{"formula": "trigonal Hf2Si3C5", "sg": "No. 156", "xc": "PET-OMAD-S+D3(BJ) (machine-learned potential)", "B_0 [GPa]": 182}
{"formula": "rhombohedral ordered In0.8Ga0.2P", "sg": "No. 160", "xc": "MACE-MPA-0 (machine-learned potential)", "E_f [eV/atom]": -0.2}
{"formula": "rhombohedral K4ZnBiAs", "sg": "No. 160", "xc": "PET-OMAD-S (machine-learned potential)", "arithmetic mean of the Voigt and Reuss shear moduli [GPa]": 3.08, "E_Hill [GPa]": 8.58, "elastic stiffness constant C11 [GPa]": 22.00, "elastic stiffness constant C12 [GPa]": 8.88, "elastic stiffness constant C13 [GPa]": 6.63, "elastic stiffness constant C33 [GPa]": 32.70}
{"formula": "GaAlO3", "sg": "R3c", "xc": "rev-vdW-DF2", "m_h* (harmonic average over directions) [mₑ]": 1.526}
{"formula": "MnP-type palladium monosilicide", "case": "biaxial ε_∥ = +2.4%, (010) plane", "xc": "DFT-r2SCAN", "average DOS within approximately ±0.2 eV of the Fermi level [states/eV per atom]": 0.260}
{"formula": "ReFeAs", "sg": "P-62m", "case": "at 5 GPa", "xc": "DFT-PBE", "average DOS within approximately ±0.2 eV of the Fermi level [states/eV per atom]": 0.686, "spin polarization P close to the Fermi level [%]": 25.42, "maximum site-projected spin moment [Bohr magnetons]": 0.342}
{"formula": "NiBi2PbO6", "sg": "R3", "xc": "MACE-MPA-0 (machine-learned potential)", "remark": "without LO-TO splitting", "maximum zone-center phonon frequency (no LO-TO splitting) [1/cm]": 566}
{"formula": "Y2RhZn", "sg": "P4/mmm", "case": "-3% biaxial strain in the (001) plane", "xc": "DFT-PBE", "average DOS within approximately ±0.2 eV of the Fermi level [states/eV per atom]": 0.695, "mean in-plane stress (negative in compression) [GPa]": -3.433}
{"formula": "HfCo3", "sg": "R-3m", "xc": "r2SCAN+rVV10", "average DOS within approximately ±0.4 eV of the Fermi level [states/eV per atom]": 0.851, "spin polarization P close to the Fermi level [%]": -75.74, "maximum site-projected spin moment [Bohr magnetons]": 1.477}
{"formula": "Pb2ZrGeO6", "sg": "Amm2", "case": "-3.6% biaxial strain in the (100) plane", "xc": "DFT-PBEsol", "lowest Γ-point phonon frequency excluding acoustic modes (imaginary reported as negative) [1/cm]": -44.49, "average ε_∞": 6.170, "n_avg (long-wavelength limit, mean over directions)": 2.484}
{"formula": "Ca2Mg4AsBi3", "sg": "Cm", "case": "-1.2% uniaxial strain along [001]", "xc": "DFT-PBE", "calculated band gap [eV]": 0.5}
{"formula": "monoclinic zinc metasilicate", "sg": "No. 12", "case": "-1.5% [010] uniaxial strain", "xc": "DFT-PBEsol", "d_max from Zn to its first coordination shell [Å]": 2.002, "average Poisson strain [%]": 0.314}
{"formula": "HfZrGe2O8", "sg": "I-4", "case": "+1.6% biaxial strain in the (001) plane", "xc": "DFT-PBE", "effective mass of electrons [mₑ]": 0.79}
{"formula": "hexagonal KAs4O6I", "sg": "No. 191", "case": "under biaxial strain of +1.5% in the (0001) plane, other dimensions fixed", "xc": "DFT-PBE", "effective mass of electrons [mₑ]": 0.37}
{"formula": "hexagonal TiMoS4", "sg": "No. 187", "case": "-1.5% axial strain along [1-100] at fixed cross-section", "xc": "rev-vdW-DF2", "remark": "doubtful", "average DOS within approximately ±0.2 eV of the Fermi level [states/eV per atom]": 0.176}
{"formula": "hexagonal EuCo2Al9", "sg": "No. 191", "case": "pressurized to 10 GPa", "xc": "DFT-PBE", "remark": "doubtful", "average DOS within approximately ±0.4 eV of the Fermi level [states/eV per atom]": 0.466, "spin polarization P close to the Fermi level [%]": 56.76}